r2SCAN meta-GGA predicts that Sc₆InP₂Se₃ (C2/m, #12) has a CIE 1976 lightness of 66, an a* coordinate in CIELAB color space of 4, a CIE 1976 b* coordinate of 6 and a colour coordinate C* (CIELAB) of 7.